DFT results

With r²SCAN with half a core hole, we obtain for an O atom (neighbours Ga at 1.83 Å (which has 5 O), In at 2.08 Å (5 O), In at 2.11 Å (6 O)) in amorphous In-Ga-Zn oxide (In:Ga:Zn = 3:1:2) (defect-free, quenched sample 2, 1 eV broadening, energy scale calibrated to ZnO's measured peak) (remark: not checked against measurements; a learned potential made the glass) an O K-edge XAS peak cross-section (1st of 4 peaks) of 1.00 Mb, an oxygen K-edge photoabsorption cross section at peak 2 of 4 of 0.94 Mb, a σ_abs at the 3rd of 4 O K-edge peaks of 0.78 Mb and an O K-edge absorption cross section at the 4th of 4 peaks of 0.52 Mb. With r²SCAN with half a core hole, we obtain for an O atom (of a hydroxyl; neighbours Ga at 1.88 Å (which has 4 O), Zn at 2.10 Å (5 O), Zn at 2.23 Å (5 O); H at 0.973 Å; 0.97 Å from the defect) at interstitial H (charge +1; as a hydroxyl; nearest metals Ga at 2.4 Å, Zn at 2.5 Å, Zn at 2.7 Å, Zn at 2.8 Å and Ga at 2.9 Å) in a-InGaZnO4 (spectrum broadened by 1 eV, photon energies calibrated using the experimental ZnO peak) (remark: not checked against measurements; a learned potential made the glass; includes a lasting rearrangement of the glass) an O K-edge XAS peak cross-section (1st of 2 peaks) of 1.68 Mb and an oxygen K-edge photoabsorption cross section at peak 2 of 2 of 0.49 Mb. With r²SCAN with a full core hole, we obtain for an O atom (neighbours In at 2.09 Å (which has 5 O), In at 2.18 Å (6 O), In at 2.21 Å (5 O), Zn at 2.25 Å (4 O)) in amorphous In-Ga-Zn-O (In:Ga:Zn = 5:1:6) (quenched sample #3, defects: none, rearranged to lower energy, broadening: 1 eV, energy calibration: measured ZnO peak) (remark: not checked against measurements; a learned potential made the glass) an O K-edge XAS peak cross-section (1st of 2 peaks) of 1.16 Mb and an oxygen K-edge photoabsorption cross section at peak 2 of 2 of 0.66 Mb. Calculations on an O atom (neighbours Ga at 1.84 Å (which has 4 O), Zn at 2.06 Å (5 O), Zn at 2.08 Å (5 O), Zn at 2.15 Å (4 O)) in amorphous In-Ga-Zn-O (In:Ga:Zn = 1:1:2) (non-defective cell, melt-quench realization 3, spectrum broadened by 1 eV, photon energies calibrated using the experimental ZnO peak) with r²SCAN with a full core hole (remark: not checked against measurements; a learned potential made the glass) yield an O K-edge XAS peak cross-section (1st of 2 peaks) of 1.14 Mb and an oxygen K-edge photoabsorption cross section at peak 2 of 2 of 0.65 Mb. Calculations on an O atom (of a hydroxyl; neighbours Ga at 1.90 Å (which has 4 O), Zn at 2.04 Å (4 O); H at 0.981 Å; 0.98 Å from the defect) at interstitial H (charge +1; as a hydroxyl; nearest metals Ga at 2.4 Å, Zn at 2.6 Å, In at 2.6 Å, Ga at 3.1 Å and Ga at 3.5 Å) in amorphous In-Ga-Zn-O (In:Ga:Zn = 1:1:4) (spectrum broadened by 1 eV, photon energies calibrated using the experimental ZnO peak) with LAK with a full core hole on r²SCAN geometries (remark: not checked against measurements; a learned potential made the glass) yield an O K-edge XAS peak cross-section (1st of 3 peaks) of 1.06 Mb, an oxygen K-edge photoabsorption cross section at peak 2 of 3 of 1.61 Mb and a σ_abs at the 3rd of 3 O K-edge peaks of 0.38 Mb. With LAK with a full core hole on r²SCAN geometries, we obtain for an O atom (neighbours In at 2.16 Å (which has 5 O), In at 2.27 Å (5 O), In at 2.29 Å (6 O), In at 2.38 Å (6 O); 2.02 Å from the defect) at an O vacancy (charge +2; the missing O was bonded to 3 In and 1 Ga; nearest metals In at 2.0 Å, In at 2.4 Å, In at 2.7 Å, Ga at 2.9 Å and In at 3.2 Å) in amorphous In-Ga-Zn-O (In:Ga:Zn = 4:2:3) (spectrum broadened by 1 eV, photon energies calibrated using the experimental ZnO peak) (remark: not checked against measurements; a learned potential made the glass) an O K-edge XAS peak cross-section (1st of 2 peaks) of 1.03 Mb and an oxygen K-edge photoabsorption cross section at peak 2 of 2 of 0.61 Mb. With r²SCAN with a full core hole, we obtain for an O atom (neighbours Ga at 1.82 Å (which has 4 O), Ga at 1.87 Å (5 O), Zn at 2.01 Å (5 O); 3.31 Å from the defect) at an O vacancy (charge +2; the missing O was bonded to 1 In, 1 Ga and 1 Zn; nearest metals In at 2.4 Å, Zn at 2.4 Å, Ga at 3.2 Å, Ga at 3.3 Å and In at 3.4 Å) in amorphous In-Ga-Zn oxide (In:Ga:Zn = 1:3:2) (1 eV broadening, energy scale calibrated to ZnO's measured peak) (remark: not checked against measurements; a learned potential made the glass; includes a lasting rearrangement of the glass) an O K-edge XAS peak cross-section (1st of 3 peaks) of 1.02 Mb, an oxygen K-edge photoabsorption cross section at peak 2 of 3 of 0.93 Mb and a σ_abs at the 3rd of 3 O K-edge peaks of 0.81 Mb. With r²SCAN with a full core hole, we obtain for an O atom (neighbours In at 2.14 Å (which has 6 O), In at 2.21 Å (6 O), In at 2.31 Å (6 O), In at 2.31 Å (6 O)) in a-In2O3 (non-defective cell, melt-quench realization 3, spectrum broadened by 1 eV, photon energies calibrated using the experimental ZnO peak) (remark: not checked against measurements; a learned potential made the glass) an O K-edge XAS peak cross-section (1st of 3 peaks) of 1.02 Mb, an oxygen K-edge photoabsorption cross section at peak 2 of 3 of 0.99 Mb and a σ_abs at the 3rd of 3 O K-edge peaks of 0.42 Mb. With LAK with a full core hole on r²SCAN geometries, we obtain for an O atom (of a hydroxyl; neighbours In at 2.16 Å (which has 5 O), In at 2.22 Å (6 O); H at 0.980 Å; 0.98 Å from the defect) at interstitial H (charge +1; as a hydroxyl; nearest metals Zn at 2.5 Å, In at 2.6 Å, In at 2.7 Å, In at 2.9 Å and In at 3.2 Å) in amorphous In-Ga-Zn-O (In:Ga:Zn = 2:1:1) (spectrum broadened by 1 eV, photon energies calibrated using the experimental ZnO peak) (remark: not checked against measurements; a learned potential made the glass) an O K-edge XAS peak cross-section (1st of 3 peaks) of 1.38 Mb, an oxygen K-edge photoabsorption cross section at peak 2 of 3 of 0.64 Mb and a σ_abs at the 3rd of 3 O K-edge peaks of 0.37 Mb. With LAK with a full core hole on r²SCAN geometries, we obtain for an O atom (neighbours Ga at 1.87 Å (which has 5 O), Zn at 1.94 Å (4 O), In at 2.19 Å (6 O)) in amorphous In-Ga-Zn-O (In:Ga:Zn = 2:2:1) (non-defective cell, melt-quench realization 4, spectrum broadened by 1 eV, photon energies calibrated using the experimental ZnO peak) (remark: not checked against measurements; a learned potential made the glass) an O K-edge XAS peak cross-section (1st of 2 peaks) of 0.81 Mb and an oxygen K-edge photoabsorption cross section at peak 2 of 2 of 0.75 Mb. With r²SCAN with a full core hole, we obtain for an O atom (of a hydroxyl; neighbours In at 2.12 Å (which has 5 O), In at 2.21 Å (6 O), Zn at 2.36 Å (5 O); H at 0.984 Å; 0.98 Å from the defect) at interstitial H (charge +1; as a hydroxyl; nearest metals Ga at 2.5 Å, In at 2.5 Å, In at 2.5 Å, Zn at 2.7 Å and In at 3.3 Å) in amorphous In-Ga-Zn oxide (In:Ga:Zn = 4:1:1) (1 eV broadening, energy scale calibrated to ZnO's measured peak) (remark: not checked against measurements; a learned potential made the glass) an O K-edge XAS peak cross-section (1st of 4 peaks) of 0.92 Mb, an oxygen K-edge photoabsorption cross section at peak 2 of 4 of 1.10 Mb, a σ_abs at the 3rd of 4 O K-edge peaks of 0.78 Mb and an O K-edge absorption cross section at the 4th of 4 peaks of 0.67 Mb. With r²SCAN with half a core hole, we obtain for an O atom (neighbours Ga at 1.81 Å (which has 4 O), Ga at 1.81 Å (4 O); 2.89 Å from the defect) at an O vacancy (charge 0; the missing O was bonded to 3 Ga; nearest metals Ga at 1.4 Å, Ga at 1.5 Å, Ga at 2.3 Å, Ga at 3.2 Å and Ga at 3.6 Å) in a-Ga2O3 (spectrum broadened by 1 eV, photon energies calibrated using the experimental ZnO peak) (remark: not checked against measurements; a learned potential made the glass) an O K-edge XAS peak cross-section (1st of 2 peaks) of 1.19 Mb and an oxygen K-edge photoabsorption cross section at peak 2 of 2 of 0.50 Mb. With r²SCAN with half a core hole, we obtain for an O atom (neighbours In at 2.08 Å (which has 6 O), In at 2.17 Å (5 O), In at 2.18 Å (4 O); 2.82 Å from the defect) at an O vacancy (charge 0; the missing O was bonded to 3 In; nearest metals In at 1.9 Å, In at 1.9 Å, In at 2.0 Å, Ga at 3.5 Å and In at 3.8 Å) in amorphous In-Ga-Zn-O (In:Ga:Zn = 3:1:1) (spectrum broadened by 1 eV, photon energies calibrated using the experimental ZnO peak) (remark: not checked against measurements; a learned potential made the glass) an O K-edge XAS peak cross-section (1st of 4 peaks) of 1.13 Mb, an oxygen K-edge photoabsorption cross section at peak 2 of 4 of 0.52 Mb, a σ_abs at the 3rd of 4 O K-edge peaks of 0.87 Mb and an O K-edge absorption cross section at the 4th of 4 peaks of 0.60 Mb. Calculations on an O atom (neighbours Zn at 1.86 Å (which has 4 O), In at 2.12 Å (5 O), In at 2.20 Å (6 O), Zn at 2.28 Å (5 O)) in amorphous In-Ga-Zn-O (In:Ga:Zn = 5:1:3) (non-defective cell, melt-quench realization 1, spectrum broadened by 1 eV, photon energies calibrated using the experimental ZnO peak) with r²SCAN with a full core hole (remark: not checked against measurements; a learned potential made the glass) yield an O K-edge XAS peak cross-section (1st of 4 peaks) of 1.11 Mb, an oxygen K-edge photoabsorption cross section at peak 2 of 4 of 0.74 Mb, a σ_abs at the 3rd of 4 O K-edge peaks of 0.53 Mb and an O K-edge absorption cross section at the 4th of 4 peaks of 0.38 Mb. Calculations on an O atom (neighbours Ga at 1.79 Å (which has 4 O), Ga at 1.82 Å (4 O), Zn at 2.34 Å (5 O)) in amorphous In-Ga-Zn-O (In:Ga:Zn = 1:3:6) (non-defective cell, melt-quench realization 2, spectrum broadened by 1 eV, photon energies calibrated using the experimental ZnO peak) with r²SCAN with a full core hole (remark: not checked against measurements; a learned potential made the glass) yield an O K-edge XAS peak cross-section (1st of 3 peaks) of 0.96 Mb, an oxygen K-edge photoabsorption cross section at peak 2 of 3 of 0.63 Mb and a σ_abs at the 3rd of 3 O K-edge peaks of 0.46 Mb. With r²SCAN with half a core hole, we obtain for an O atom (neighbours Ga at 1.86 Å (which has 4 O), In at 2.05 Å (5 O), In at 2.28 Å (6 O), In at 2.57 Å (6 O); 2.08 Å from the defect) at an O vacancy (charge +2; the missing O was bonded to 2 In and 1 Ga; nearest metals In at 2.0 Å, In at 2.2 Å, Ga at 2.3 Å, In at 3.6 Å and Zn at 3.8 Å) in amorphous In-Ga-Zn-O (In:Ga:Zn = 10:1:1) (spectrum broadened by 1 eV, photon energies calibrated using the experimental ZnO peak) (remark: not checked against measurements; a learned potential made the glass; includes a lasting rearrangement of the glass) an O K-edge XAS peak cross-section (1st of 3 peaks) of 1.06 Mb, an oxygen K-edge photoabsorption cross section at peak 2 of 3 of 0.85 Mb and a σ_abs at the 3rd of 3 O K-edge peaks of 0.44 Mb.